Simulation summary

Calculations on an O atom (neighbours Zn at 2.04 Å (which has 3 O), In at 2.10 Å (6 O), In at 2.15 Å (5 O); 2.36 Å from the defect) at an O vacancy with one H 2.2 Å away (charge -1; as H on metal; the missing O was bonded to 2 In and 1 Zn; the metals nearest to the vacant site are Zn at 1.7 Å, In at 1.7 Å, In at 1.9 Å, Zn at 3.1 Å and Zn at 3.5 Å) in amorphous In-Zn mixed oxide with a molar In-to-Zn ratio of 1:1 with HSE06 on r2SCAN geometries (remark: such values missed their lab check; a learned potential made the glass; it may ionize in a larger cell; metals trap two of the electrons, and in HSE06 such forms are almost never as stable as charge +1) yield a quadrupole coupling C_Q of ¹⁷O of 5.14 MHz and a field-gradient asymmetry η of 0.35.
Calculations on the fragmentation of surface-bound Mo(PF3)4 into surface-bound Mo(PF3)3 and PF3 on the (001) face of beta-Mo2N terminated by molybdenum and nitrogen with optB88-vdW//rev-vdW-DF2 (remark: this method puts whole depositions too far uphill) yield a reaction energy (each species adsorbed separately) of -0.02 eV.
Calculations on an O atom (neighbours Ga at 1.91 Å (which has 5 O), In at 2.07 Å (5 O), In at 2.17 Å (5 O); 2.17 Å from the defect) at an O vacancy (charge 0; the missing O was bonded to 3 In and 1 Ga; nearest metals In at 1.8 Å, In at 2.0 Å, Ga at 2.1 Å, In at 2.7 Å and Ga at 3.7 Å) in amorphous In-Ga mixed oxide with a molar In-to-Ga ratio of 3:1 with r2SCAN ΔSCF (remark: not checked against measurements; a learned potential made the glass; it may ionize in a larger cell) yield a core-level O 1s binding-energy shift (relative to its element's mean in the defect-free film) of 0.17 eV.
Calculations on an In atom (bonded to 6 O at 2.14 to 2.43 Å) in amorphous In-Ga-Zn oxide (In:Ga:Zn = 2:3:1) (defect-free, quenched sample 5) with HSE06 on r2SCAN geometries (remark: such values missed their lab check, which had only other elements; a learned potential made the glass) yield a quadrupole coupling C_Q of ¹¹⁵In of 227 MHz.
Calculations on rhodium substituting for magnesium (Rh_Mg) in B1 magnesia (net spin 1 μB at charge 0 and 2 μB at charge -1) with r2SCAN (remark: such values missed their lab check) yield a relaxation energy (charge 0, from the geometry of charge -1) of 1.42 eV, a Huang Rhys factor (charge 0, from the geometry of charge -1) of 21, an effective phonon energy (charge 0, along the 0/-1 configuration coordinate) of 63 meV, a relaxation energy (charge -1, from the geometry of charge 0) of 1.55 eV, a Huang Rhys factor (charge -1, from the geometry of charge 0) of 23 and an effective phonon energy (charge -1, along the 0/-1 configuration coordinate) of 63 meV.
Calculations on amorphous Ni55W45 with one added In atom (relaxed from the largest voids, mean over sites) with r2SCAN (remark: a learned potential made the glass) yield a Bader charge of In (at rest) of 0.25 e, a Bader volume of In (at rest) of 15.2 Å³, a magnetic moment of In (at rest) of 0 μB and a distance from In to its nearest atom (at rest) of 2.52 Å.
With DD-r2SCAN, we obtain for a defect pair of fluorine substituting for oxygen and lithium substituting for zinc (F_O–Li_Zn) in IGZO [P2/m] (with its cations ordered, on the O site with 3 In + 1 Zn neighbours at a mean 2.12 Å, net spin 1 μB at charge +1 and 0 μB at charge 0, in a metastable form at charge +1) (remark: such barriers missed their lab check, and real ones can be far lower) a classical capture barrier from the configuration-coordinate curves (electron capture at charge +1) of 0.65 eV.
With rev-vdW-DF2, we obtain for HCOOH on C2H5-precovered Ru(0001) (4.9 C2H5/nm²) (1.02 nm² cell) (remark: this method missed its lab check on clean surfaces; the layer has a lower arrangement that the search missed; the search may have missed a lower arrangement of the layer) an adsorption energy (negative if bound) of -0.69 eV and a change in adsorption energy from the clean surface (positive if weaker) of 0.15 eV.
With rev-vdW-DF2, we obtain for the reaction HCl* → Cl* + H* on Ru/Si-terminated CsCl-type RuSi(110) precovered with 3.1 Cl per nm² (0.97 nm² cell) a Cl-H distance in the transition state (breaking bond) of 1.47 Å, a magnitude of the transition state's imaginary frequency (rigid slab) of 293 cm-1, a net Bader charge on the adsorbate in the transition state of -0.14 e and a zero-point correction to the forward barrier of -0.10 eV.
With r2SCAN + T-matrix and Boltzmann transport, we obtain for As on O's site in rutile SnO2 [P42/mnm] (charge +5, As relaxed off the site, like an interstitial beside a vacancy, no free-carrier scattering, 1e20 defects/cm³) (remark: this method missed its lab check on dopants that give free carriers; the defect's scattering is probably a little low; its structure depends on the supercell's size) a mean phonon-defect scattering rate from the force-constant change alone (1.5 THz) of 17 ns⁻¹, a mean phonon-defect scattering rate from the force-constant change alone (2 THz) of 120 ns⁻¹, a mean phonon-defect scattering rate from the force-constant change alone (3 THz) of 200 ns⁻¹, a mean phonon-defect scattering rate from the force-constant change alone (4 THz) of 200 ns⁻¹, a mean phonon-defect scattering rate from the force-constant change alone (6 THz) of 230 ns⁻¹ and a mean phonon-defect scattering rate from the force-constant change alone (8 THz) of 240 ns⁻¹.
With HISS + one-dimensional multiphonon theory with HSE06 coupling, we obtain for manganese substituting for zirconium (Mn_Zr) in monoclinic zirconium oxide [P21/c] (net spin 4 μB at charge -1 and 5 μB at charge -2) (remark: such values missed their lab check badly, and real capture can be far faster) a direct multiphonon capture cross-section at 300 K (electron capture at charge -1) of 4.6e-20 cm².
With LC-ωPBE-D3(BJ)/SMD//B3LYP-D4, we obtain for Ge–Si bond oxidation by aqueous H2O2/HF in the Ge(OH)3-SiH3 cluster model of SiGe (3 further explicit waters, etchant at 1 mol/L, its parts already together, multistep oxidation) (remark: this method missed its lab check; ωB97M-V's barriers for Ge and SiGe are far above those from measured etch rates) a Gibbs energy barrier at 25 °C (largest rise from the reactants or any minimum reached first) of 101.3 kJ/mol and a log10 of the Eyring rate per bond in s⁻¹ (25 °C, 1 mol/L of preassociated etchant) of -5.0.
With r2SCAN, we obtain for ruthenium substituting for cadmium (Ru_Cd) in zinc-blende cadmium telluride (net spin 4 μB at charge 0 and 3 μB at charge -1) (remark: such energies were too low in their lab check) a vertical emission energy if radiative (electron capture at charge 0) of 0.14 eV, a vertical photoionization energy (electron release from charge -1) of 0.39 eV, a vertical emission energy if radiative (hole capture at charge -1) of 0.78 eV and a vertical photoionization energy (hole release from charge 0) of 1.03 eV.
Calculations on the polar Pca2₁ phase of Hf0.5Zr0.5O2 with 6.25 cat.% Lu and compensating vacancies on 1.56% of O sites ((111) film at 0% biaxial strain, one quasi-random Hf15Zr15Lu2O63 cell, uniform polarization reversal through the tetragonal structure) with r2SCAN (remark: the same calculation in r2SCAN+rVV10 missed its lab check; probably an upper bound; real films switch at far lower fields) yield an intrinsic coercive field from the path's steepest slope (forward) of 11.3 MV/cm and an intrinsic coercive field from the path's steepest slope (backward) of 9.8 MV/cm.
Calculations on the second transition state in the aqueous cleavage of the Si-C bond of Si(OH)2F-CH3 (a cluster model of a low-k organosilicate) by HF with H3O⁺ (3 further explicit waters, etchant at 1 mol/L, its parts already together, associative path; at this point: Si-C breaks and H transfer) with ωB97M-V/SMD//B3LYP-D4 yield a Si-C Wiberg bond order (bond to the leaving group) of 0.45, an intrinsic atomic orbital charge on the central Si of 1.94 e and an intrinsic atomic orbital charge on the leaving C of -0.90 e.
With LAK on r2SCAN geometries, we obtain for a Ga atom (bonded to 4 O; 3.02 Å from the defect) at an O vacancy (charge 0; the missing O was bonded to 3 Ga; nearest metals Ga at 1.5 Å, Ga at 1.5 Å, Ga at 2.4 Å, Ga at 3.0 Å and Ga at 3.0 Å) in amorphous In-Ga mixed oxide with a molar In-to-Ga ratio of 1:2 (remark: such values missed their lab check; a learned potential made the glass) a quadrupole coupling C_Q of ⁷¹Ga of 21.6 MHz.